Simulation summary

Q: What does r2SCAN+U give for cubic Cs2AgCeBr6 [Fm-3m, No. 225]?
A: The magnetisation is 0.031 T.